First-principles data

a perfect crystal of fcc Cu (pulled normal to (221) at 0 K with the lateral lattice held and no shear, in its smallest cell, which allows no slip, tension positive) was studied in DFT (r2SCAN), where its normal traction at 0% strain equals 0.1 GPa, its normal traction at 3% strain equals 6.7 GPa, its normal traction at 6% strain equals 12.1 GPa, its normal traction at 9% strain equals 16.3 GPa, its normal traction at 12% strain equals 19.3 GPa and its normal traction at 15% strain equals 21.3 GPa.
an O dangling bond (backed by one Si) with added H near the interface of amorphous SiO2 on monolayer MoS2 (z = 3.4 Å into amorphous SiO₂, with z = 0 at interface 2) was studied in r²SCAN+rVV10 (remark: one site in one model; a lower structure may be missing; the same calculation in HSE06 missed its lab check), where its binding energy (positive if bound) relative to interstitial H 5.1 Å into the amorphous SiO2 (Fermi level at the VBM of monolayer MoS2) equals 3.25 eV, its binding energy (positive if bound) relative to interstitial H 5.1 Å into the amorphous SiO2 (Fermi level at mid-gap of monolayer MoS2) equals 3.83 eV and its binding energy (positive if bound) relative to interstitial H 5.1 Å into the amorphous SiO2 (Fermi level at the CBM of monolayer MoS2) equals 3.55 eV.
a 6-atom Sn cluster on monolayer MoSe2 (unreacted with the surface) was studied in rev-vdW-DF2 (remark: the same calculation in r2SCAN+rVV10 missed its lab check), where its heaped or upright minus flat-lying energy difference equals -1.25 eV.
Within PBEsol ΔSCF on r²SCAN+rVV10 geometries, an F atom (in F5W; bonded to W; F-W 1.86 Å; one of 4 alike) of the adsorbed product of the step WF6 → WF5* + F* on bare Pt(111) (coverage 0.94 per nm²) (remark: its lab check passed, but had no case like this; the program warned about the relaxation's electronic state; the product may have lower forms) is found to have a F 1s core-level binding energy (CLBE, Fermi-level reference, aligned to one measured peak) of 684.04 eV.
Within harmonic transition-state theory on rev-vdW-DF2, the reaction Al(MeCp)Cl* → AlCl* + (MeCp)* on Al-terminated D023-ZrAl3(110) (remark: this method missed its lab check on barriers) is found to have a log10 of the forward rate coefficient in s⁻¹ at 200 °C of 8.1, a log10 of the forward rate coefficient in s⁻¹ at 300 °C of 8.9, a log10 of the forward rate coefficient in s⁻¹ at 400 °C of 9.5 and a log10 of the reverse rate coefficient in s⁻¹ per surface site at 300 °C, for unit coverages of the reacting species of 10.5.
Within rev-vdW-DF2//r²SCAN+rVV10, the reaction Al(CH3)* + 2 F* → Al vacancy + AlF2(CH3)(g) at a top Al atom (originally bonded to 6 F) on six-coordinate site of α-AlF₃(011̄2) (simulation cell with a 1.92 nm² cross-section parallel to the surface) (remark: not checked against measurements) is found to have an energy change on desorption of the etch product of 4.47 eV.
SiH₂Cl₂(ads) → SiH₂Cl(ads) + Cl(ads) on C54 TiSi₂(111) (Si termination, CH₃ precoverage 10.3 nm⁻²) (1.36 nm² of surface per periodic cell) was studied in rev-vdW-DF2 (remark: this method missed its lab check on clean surfaces' barriers; the surface itself rearranges; the layer rearranges into a higher form than its reference, and a lower one may exist; an adsorbed state may be short-lived; the layer has a lower arrangement that the search missed; the layer rearranges into a lower form than its reference; may include a further rebuilding of the surface; the barrier may be too low, as DFT didn't follow the whole path), where its activation barrier for the back reaction starting from separately adsorbed products equals 1.37 eV.
gaseous AlMe(SiMe3) (name: methyl(trimethylsilyl)aluminium) was studied in binary-encounter-Bethe (BEB) theory on G0W0 levels//ωB97X-D3(BJ) (remark: this method missed its lab check), where its maximum total electron-impact ionization cross section equals 21.0 Å².
An O atom (bonded to 3 In and 1 Zn; 3.39 Å from the defect) at an O vacancy with one H 2.7 Å away (charge -1; as H on metal; the missing O was bonded to 1 In and 2 Zn; the metals nearest to the vacant site are Zn at 1.2 Å, Zn at 1.8 Å, In at 2.3 Å, Ga at 2.9 Å and Ga at 2.9 Å) in amorphous InGaZnO₄ (a-InGaZnO₄) was studied in HSE06 on r²SCAN geometries (remark: such values missed their lab check; a learned potential made the glass; metals trap two of the electrons, and in HSE06 such forms are almost never as stable as charge +1), where its ¹⁷O QCC (C_Q) equals 2.37 MHz.
Within LAK + defect scattering theory, a N interstitial defect next to the Mo vacancy in Mo₃Al₈ (space group C2/m, no. 12) (V_Mo on the 2a site, β = 101° setting) (remark: not checked against measurements; only the initial slope, as a whole at.% may add far less; may not be converged with the cell's size) is found to have a Δρ_0,avg/c in the dilute limit of 2120 μΩ cm per at.%.
extra O atom at an interstitial site near the amorphous HfO₂/amorphous Al₂O₃ interface (4.9 Å from interface 1 in a-Al₂O₃, coordinated by 2 Al and 1 O in the 0 charge state and by 3 Al in the -2 charge state) was studied in hybrid DFT (HSE06) (remark: one site in one model), where its M_tot (spin) for charge state 0 equals 0.00 Bohr magnetons, its closest-neighbor bond length of the O atom, to another O, charge state 0 equals 1.454 Å and its Q(O) from IAO analysis, charge state 0 equals -0.47 e.
B diffusion along the coincidence interface of Mo(110) with β-Si3N4(0001) (matched at 15:2 surface cells, rotated by 19.5°, Si3N4 strained by 3.6% and 1.5%) was studied in DFT (r2SCAN) (remark: this method missed its lab check; an idealized interface; some host atoms leave their sites in the lowest form), where its interstitial B E_m ∥ [1̄11] equals 2.25 eV and its interstitial B E_m ∥ [11̄2] equals 1.97 eV.
A F interstitial defect in TiB₂ (space group P6/mmm, no. 191) (lowest-energy site, F coordinated by 1 B and 3 Ti) was studied in DFT (r2SCAN) (remark: rough, from a coarse k-mesh), where its relaxation volume equals 11.3 Å³.
layered hexagonal (held flat) AlN with Mg on 25% of the cation sites and W on 8.33% of the cation sites (stress-free, one quasi-random Al32Mg12W4N48 cell) was studied in DFT (LDA) (remark: not checked against measurements; a structure has almost no gap, so the k-mesh may be too coarse), where its energy above the wurtzite phase equals 61.5 meV per formula unit.
the Langmuir–Hinshelwood step MoOCl₄* + H* → MoOCl₃* + HCl* on H-precovered (14.8 H per nm²), Si-terminated Mo₃Si(110) (1.35 nm² of surface per periodic cell) was studied in r²SCAN+rVV10//rev-vdW-DF2 (remark: the same calculation in rev-vdW-DF2 missed its lab check on clean surfaces' barriers; the barrier may be too high, as the path starts above the reactants' lowest state; the layer rearranges into a higher form than its reference, and a lower one may exist; the clean surface's value is doubtful; the barrier may be too low, as DFT didn't follow the whole path), where its difference in gas-referenced transition-state energy between the covered and clean surfaces (covered − clean) equals 0.94 eV.
The reaction O-Ni(acac)* + HCOOH → O-Ni(O2CH)* + Hacac (co-reactant's ligand exchange; following O-H* + Ni(acac)2 → O-Ni(acac)* + Hacac; the grafted Ni is bonded to one O and one OH of the surface) on hydroxylated (101) surface of α-cristobalite SiO₂, 4.9 OH nm⁻², all single silanols (cell cross-section 1.63 nm² parallel to the surface) was studied in r²SCAN+rVV10 (remark: this method missed its lab check on barriers), where its activation barrier from the adsorbed state equals 1.03 eV, its E_TS relative to separated reactants equals -0.28 eV, its reverse activation energy from the adsorbed products equals 0.15 eV and its effective energy barrier including the desorption step (largest climb from any state to any later state) equals 2.07 eV.
Within DFT (PBEsol), Al₃Pd₂ (space group P3̄m1, no. 164) (D5₁₃ lattice, pulled along [21̄1̄0], other five stress components held at zero) (remark: the same calculation in r2SCAN missed its lab check; in r2SCAN an instability sets in before the peak) is found to have an ideal tensile strength σ_ideal at the first Cauchy stress maximum of 20.8 GPa.
An ordered monolayer of the phosphonic acid C4H11O3P (R-PO(OH)2 → RPO3* + H2, R = butyl) on bare Rh(111) (3.22 molecules per nm², 1 per cell) was studied in rev-vdW-DF2 (remark: this kind of calculation missed its lab check; such changes were mostly too negative), where its overlayer-induced change in work function ΔW equals -0.75 eV.
A Co substitutional on Sn in rutile SnO₂ (space group P4₂/mnm, no. 136) (net spin moment: 2 μB for charge +1, 1 μB for charge 0) was studied in hybrid DFT (HSE06) (remark: the spin is unsure; such barriers missed their lab check, and real ones can be far lower), where its classical barrier to electron trapping by the defect in charge state +1, from configuration-coordinate curves equals 1.77 eV, its Marcus barrier for electron capture in charge state +1 equals 2.12 eV, its height of the crossing point above the initial-state minimum in the configuration coordinate diagram, hole capture at q = 0 equals 0.08 eV and its activation barrier for capture of a hole at charge 0, Marcus model equals 0.08 eV.
Within ωB97M-V/SMD//B3LYP-D4, the second intermediate in the aqueous cleavage of the Si-O bond of SiF3-OAl(OH)3⁻ (a cluster model of a silicate of Al) by HF with H3O⁺ (3 further explicit waters, etchant at 1 mol/L, its parts already together, associative path; at this point: adduct) is found to have a Si–O(leaving group) Wiberg bond index of 0.60, an IAO-derived charge of the silicon center of 2.07 e and a q_IAO(leaving O) of -0.89 e.
Within r²SCAN molecular dynamics, one impact of a neutral 25 eV Ar atom on β-Si₃N₄(0001) carrying 6.0 nm⁻² NH₂ and 6.0 nm⁻² NH, NH₂-to-Cl exchanged at 6.0 nm⁻² (θ_i = 0°, b = 0.08 Å from H at +0.7 Å and 0.49 Å from N at −0.1 Å relative to the top, T_slab = 0 K) (remark: one trajectory, not a mean) is found to have a kinetic energy of the remaining atoms at the end of the simulation (293 fs) of 4.35 eV, a potential energy change at the end of the simulation (293 fs) of 6.29 eV and an E_diss (damping into the surrounding solid, end of the 293 fs run) of 10.58 eV.
Within optB86b-vdW on r²SCAN geometries, a Co substitutional on Ti in TiSi (space group Pnma, no. 62) (chemical potentials bounded by the elemental phases or spontaneous vacancy formation, competing compounds not considered) (remark: not checked against measurements) is found to have a defect formation energy of dissolved Co, Ti-rich chemical potentials, bulk Co reference of 2.30 eV and a defect formation energy of dissolved Co, Si-rich chemical potentials, bulk Co reference of 0.76 eV.
one F atom on free-standing graphene with a divacancy whose 4 rim atoms are replaced by N was studied in HSE06-D3(BJ) on r²SCAN+rVV10 geometries (remark: r2SCAN+rVV10 missed the one such barrier measured; the atom probably desorbs more easily than it passes; partly strain, at r2SCAN+rVV10's lattice constant), where its permeation barrier across the sheet relative to the landing site equals 2.02 eV.
P_Si near the interface of SiO₂ with the polar (0001) and (000-1) faces of 4H-SiC (3.2 Å from the SiO₂/4H-SiC(0001) Si-face interface (interface 1), on the 4H-SiC side) was studied in HISS (remark: one site in one model; shallow levels aren't counted), where its lowest-energy charge state throughout the 4H-SiC gap equals 1 e.
An O atom (bonded to 3 In and 1 Zn; 3.46 Å from the defect) at an O vacancy holding one H (charge +1; as H on metal; the missing O was bonded to 4 In; nearest metals In at 2.0 Å, In at 2.3 Å, In at 2.5 Å, In at 2.9 Å and Zn at 3.4 Å) in a-In-Zn-O (cation ratio In:Zn = 5:1) was studied in DFT (r2SCAN) (remark: not checked against measurements; a learned potential made the glass; without the cell's charged background, about 0.2 eV higher per unit of positive charge; with the core hole its sign may differ), where its O 1s BE shift (initial state only) vs. mean O BE of the defect-free film equals 0.07 eV and its initial-state ΔBE(O 1s) vs. the same atom without the defect equals 0.11 eV.
In on Zr's site in amorphous Ni50Zr50 (mean over sites) was studied in DFT (r2SCAN) (remark: a learned potential made the glass), where its QTAIM charge of In equals -0.28 e, its volume enclosed by the zero-flux surfaces around In equals 20.6 Å³, its on-site magnetic moment of In equals 0 Bohr magnetons and its d_NN of In equals 2.60 Å.
Within LAK on r²SCAN geometries, BAs (F-43m) with 3.12% of the B atoms replaced by Si (1.1×10²¹ cm⁻³) (regularly spaced neutral dopants, constrained to the pristine r2SCAN cell, no SO coupling) (remark: not checked against measurements) is found to have a Fermi level position above the CBM of 0.283 eV.
Cl-substituted 2H-WSe₂ (P63/mmc, 6.25% of the Se sublattice, 2.0×10²¹ dopants/cm³) (layered bulk, periodic dopants (q = 0), undoped r2SCAN+rVV10 cell, w/o SOC) was studied in r²SCAN on r²SCAN+rVV10 geometries (remark: not checked against measurements; the sampled k-points may miss some valleys), where its Fermi level position above the CBM (pristine host, same electron density, compensating jellium) equals 0.291 eV.
the aqueous cleavage of the Al-O bond of Al(OH)F(H2O)-OAl(OH)2(H2O) (a cluster model of Al2O3) by HF (3 further explicit waters, etchant at 1 mol/L, a path on which the metal first binds the new group) was studied in ωB97M-V/SMD//B3LYP-D4 (remark: this method missed its lab check; the metal has fewer neighbors than in many solids, so may react far more easily than its film; the metal may hold too few waters; ωB97M-V's barriers on metals are below measured ones; forms with a further bridge, which can be much lower, were left out), where its electronic part (gas phase) of the Gibbs activation barrier at 25 °C equals 37.5 kJ/mol, its contribution of implicit solvation to the free energy of activation at 25 °C equals 9.4 kJ/mol, its ΔZPE‡ at 25 °C equals -0.4 kJ/mol, its thermal enthalpy correction to ΔG‡ (excluding ZPE) at 25 °C equals -3.2 kJ/mol and its entropic barrier −TΔS‡ at 25 °C equals 6.5 kJ/mol.
A Zn substitutional on Bi in ferroelectric Ta₂Bi₂SrO₉ (using elemental reference phases for the atomic chemical potentials) was studied in r²SCAN with HSE06 band edges (remark: not checked against measurements), where its ΔH_f (E_F = E_VBM + E_g/2) equals 0.97 eV and its q minimizing the formation energy E_f(q) at E_F = E_g/2 above the VBM equals -1 e.
Within r²SCAN on HSE06 geometries, Al on Hf's site next to W on Hf's site in HfZrO4 (space group Pc) (polar orthorhombic phase, Hf and Zr in alternate (001) planes, charge -1, spin 1, about C1 symmetry, nucleus: Zr with 7 O at 2.02 to 2.34 Å, 3.41 Å from the atom with the most spin) (remark: not checked against measurements) is found to have an e²qQ/h (⁹¹Zr) of -28.9 MHz.
the Si(OH)₃-NHSiH₃ + H2O reaction in aqueous solution (Si–N cleavage, silicon nitride cluster model) (model with 2 extra explicit waters, reacting associatively in pure water) was studied in LC-ωPBE-D3(BJ)/SMD//B3LYP-D4 (remark: this method missed its lab check; ωB97M-V's Si-N barriers are far below those from measured etch rates), where its Gibbs free energy barrier at 25 °C (largest rise from the reactants or any preceding minimum) equals 88.6 kJ/mol and its lg(k/s⁻¹) per bond from Eyring theory in pure H2O at 25 °C equals -2.7.